Simulation summary

Task: estimate the HSEsol result for L21 Zr<sub>2</sub>TiAl(110) (4.8 Å slab).
Answer: net moment 1.00 μB/atom

Q: What does PBEsol give for Al2 Co3 Cu1(11-20) (#156) (6.5 Å slab)?
A: The surface energy is 1.93 J/m2.

Q: What does PET-OMat-S (machine-learned potential) give for Mo2 Ru5 (#166)?
A: The volume is 14.4 Å³/atom.

Q: What does HSEsol give for Ca2 Ga2 Sr1 (#139)?
A: The theoretical band gap is 0.00 eV.

Q: What does r2SCAN give for Pt substituting for Zn in stannite Cu2ZnSiTe4 (I-42m) (1 in 4) (remark: doubtful)?
A: The substitution energy is 1.16 eV.

Task: estimate the optPBE-vdW result for a neutral Cu-on-Mg antisite (13-fold site) in Mg4IrCu (P4/mmm) (24-atom cell).
Answer: density of states within about 0.4 eV of the Fermi level 0.335 states/eV per atom

Task: estimate the HSE06 result for the (010) surface of K3Na2I5 (Immm) (3.4 Å film).
Answer: mean distance to the nearest neighbour 3.375 Å, distance between the film's outermost nuclei 0.000 Å and shortest distance between two atoms 3.267 Å

Q: What does optB88-vdW give for Al substituting for Nb in 2H-NbSe2 (P63/mmc) (1 in 8) (remark: doubtful: the cells may differ in a second way, such as a distortion that only some of them made, so their differences needn't come from the stated change)?
A: The density of states within about 0.4 eV of the Fermi level is 0.665 states/eV per atom.

Task: estimate the PET-OMAD-S (machine-learned potential) result for P1 S3 Sb1 (#31) (remark: doubtful: it includes the strain energy of another functional's geometry).
Answer: energy of mixing from Sb2S3 and P2S3 in the Pnma structure 48.86 meV/atom

Q: What does HSE06 give for Pd2 Se3 Sn1(0001) (#164) (10.0 Å slab)?
A: The theoretical band gap is 0.00 eV.

Task: estimate the PBEsol result for In substituting for Zn (site 1 of 2) in MgZn4 (C2/m) (1 in 24).
Answer: lattice constant a 8.686 Å, lattice constant b 4.084 Å, lattice constant c 6.146 Å, mean distance from the doped site to its 12 nearest neighbours 2.919 Å and change in volume per atom 2.636 %

Q: What does GAM give for an Al-for-Ni substitution in Ni1 O6 Ta2 (#136) (1 in every 4 substituted)?
A: The net spin moment of the cell is 5 μB and the largest spin moment on one atom is 1.403 μB.

Task: estimate the HSE06 result for Ga1 Rh1 Zn2(0001) (#194) (7.9 Å slab) (remark: doubtful: it includes the strain energy of another functional's geometry).
Answer: surface energy 1.11 J/m2

Q: What does SG4 give for Tl substituting for In (2-fold site) in IrIn3 (P42/mnm) (1 in 24) (remark: doubtful: it includes the strain energy of another functional's geometry)?
A: The substitution energy is 0.50 eV.

Q: What does PET-OMat-S (machine-learned potential) give for Zr6IrCu5 (Cmmm)?
A: The volume is 17.5 Å³/atom.

Task: estimate the HSE06 result for Ni1 O5 Ti2(001) (#63) (14.8 Å slab).
Answer: theoretical band gap 3.37 eV

Task: estimate the PBEsol result for a neutral Sb-site vacancy (11-fold site) in Cs2 Sb1 (#62) (48-atom host supercell, Cs-rich regime).
Answer: defect formation energy 0.39 eV

Task: estimate the r²SCAN+SOC result for a Zn-for-Au substitution in Au3 La3 Sb4 (#220) (1 in every 12 substituted) (remark: doubtful: it includes the strain energy of another functional's geometry).
Answer: substitution energy 1.05 eV

Task: estimate the PBEsol+DMFT result for PdNi4 (C2/m).
Answer: largest lasting moment of a d shell in the paramagnet 0.404 μB, largest instantaneous moment of a d shell 1.044 μB and mass enhancement of the quasiparticles 2.483

Task: estimate the PBEsol result for the (001) surface of Pd3CuZn (Cmcm) (8.1 Å film).
Answer: work function 5.00 eV

Task: estimate the LDA result for Ni2 Pd1 Pt1 Si4 (#6).
Answer: energy of formation -0.63 eV/atom

Task: estimate the HSE06 result for Mg3 O8 Sc2 Si1 (#8).
Answer: theoretical widest gap near the Fermi level 5.651 eV and theoretical gap between filled and empty levels 5.651 eV

Task: estimate the r2SCAN result for Hf2 Mo1 Pd1 (#225).
Answer: density of states within about 0.2 eV of the Fermi level 0.379 states/eV per atom and mean Fermi velocity 4.433 10⁵ m/s

Task: estimate the SevenNet-0 (machine-learned potential) result for F4 K1 O2 Os1 Rb1 (#8).
Answer: volume 16.5 Å³/atom

Task: estimate the PBEsol+DMFT result for a Re-for-Nb substitution in 2H-NbS<sub>2</sub> (#194) (25% Re substitution).
Answer: largest lasting moment of a d shell in the paramagnet 0.245 μB and largest instantaneous moment of a d shell 1.693 μB

Task: estimate the PBEsol+DMFT result for a Sn-for-Mn substitution in Ga1 Ge1 Mn1 (#129) (1 in every 8 substituted).
Answer: largest lasting moment of a d shell in the paramagnet 2.725 μB and largest instantaneous moment of a d shell 3.099 μB

Q: What does PET-OMAD-S (machine-learned potential) give for Ga1 La6 Sn2 (#189)?
A: The shear modulus (Hill average) is 8.67 GPa, the Young's modulus (Hill average) is 24.52 GPa, the elastic constant C11 is 52.79 GPa, the elastic constant C12 is 44.99 GPa, the elastic constant C13 is 41.16 GPa and the elastic constant C33 is 74.53 GPa.

Task: estimate the r2SCAN result for Ba2 F1 In1 O3(100) (#129) (8.3 Å slab).
Answer: electron affinity 2.35 eV

Task: estimate the PBEsol result for neutral Pd on the In site in In1 Mn1 Pd6 (#123) (pure-element reservoirs, 32-atom supercell).
Answer: defect formation energy 1.82 eV

Task: estimate the SevenNet-l3i5+D3(BJ) (machine-learned potential) result for an In-for-Mg substitution in H5 Mg1 Rb3 (#140) (1 in every 4 substituted).
Answer: substitution energy -0.01 eV

Q: What does r2SCAN give for a Li-for-Pd substitution in Ag1 In1 Pd1 Rh1 (#216) (1 in every 8 substituted)?
A: The substitution energy is -0.05 eV.

Task: estimate the PBEsol result for the (100) surface of Mg6RhAg (I4/mmm) (9.1 Å film).
Answer: density of states within about 0.2 eV of the Fermi level 0.445 states/eV per atom